First-principles data

FeB-type zirconium monosilicide / r²SCAN / E_f -0.98 eV/atom; vs lab value: formation enthalpy = -37 kcal/mol (FeB type, 298 K)
Ca2Bi2O7 in No. 227 / r²SCAN / E_f -1.84 eV/atom
Ba3Cd2Sb2F4 in No. 139 / r2SCAN+rVV10 / E_f -2.63 eV/atom
DyAl3 in No. 194 / r²SCAN / E_f -0.47 eV/atom
Ti2MoB2 in No. 127 / r²SCAN / E_f -0.72 eV/atom
Ti2AlN in P4/nmm / r²SCAN / E_f -1.14 eV/atom
Hf5ZrTi3 in No. 193 / r²SCAN / E_f 0.03 eV/atom
TaRu4Al3 in No. 229 / r²SCAN / E_f -0.75 eV/atom
TaVC in No. 156 / r²SCAN / E_f -0.58 eV/atom
Tc4N in No. 12 / r²SCAN / E_f -0.03 eV/atom
Sr2BeSi2O7 in No. 15 / r²SCAN / E_f -3.22 eV/atom
Hf7ZrO16 in P-42m / r²SCAN / E_f -3.76 eV/atom
wurtzite-derived beryllium silicon nitride / r²SCAN / E_f -1.39 eV/atom
Lu4Nb5Mo3Ga6C6 in Cm / GGA-PBEsol / E_f -0.52 eV/atom
Ta2Nb10SnC4P7 in No. 187 / r²SCAN / E_f -0.87 eV/atom
Cd9O2S7 in No. 115 / r²SCAN / E_f -0.87 eV/atom
Sc6In2O in No. 164 / r²SCAN / E_f -1.07 eV/atom
HfRu2RhIn2 in No. 123 / r²SCAN / E_f -0.52 eV/atom
Hg7CdGa16O32 in No. 215 / r²SCAN / E_f -1.60 eV/atom
In3ClF2 in No. 198 / r2SCAN+rVV10 / E_f -1.50 eV/atom
Y2O2(O2) in No. 164 / r²SCAN / E_f -3.11 eV/atom
GaAlTeO6 in P42nm / r²SCAN / E_f -2.02 eV/atom
Nb3N2 in No. 71 / r2SCAN+rVV10 / E_f -1.13 eV/atom
InS (indium monosulfide) in No. 225 / r2SCAN+rVV10 / E_f -0.56 eV/atom; vs lab value: InS (Pnnm): formation enthalpy = -138.1 kJ/mol (298.15 K)